Calculated properties

LDA predicts that WVS₂Se₂ (P3m1) (in the unit cell of WMoS₂Se₂) has a net magnetic moment μ of 0.00 μB per atom.
PBE+D3(BJ) predicts that Mo$_3$WTe$_8$ (Pm) (+2% strain applied along the [010] axis) has a calculated band gap of 0.00 eV.